First-principles data

crystal  space group  theory  remark  result
KAlSe2  I-42d  DFT-LDA  -  mean atomic volume 27 A^3/atom
ZnBe2  Fd-3m  N12  without LO-TO splitting  ω_max(Γ) 845 cm^-1